Computed values

With r²SCAN+D3(BJ), we obtain for SrO (space group P63/mmc) (started as P63/mmc) an E − E_rocksalt of 104.6 meV atom⁻¹.